First-principles data

Formula, Symmetry, Functional, Position of the reflectivity dip [nm], dip reflectivity R_dip [%]
Sr2NiCuN, P4/mmm, r2SCAN, 570, 44
Sr2GaBiSb, No. 59, r²SCAN+rVV10, 490, 36
CuTiS2, R3m, r2SCAN, 500, 27
AgAsSeS, No. 6, r2SCAN, 460, 35
Ti2V2C3, No. 12, r2SCAN, 410, 44
Ti2NbAlC, No. 123, r2SCAN, 690, 42
GdMgPd, No. 189, r2SCAN, 410, 42
Mg2RuIn, Immm, r2SCAN, 550, 39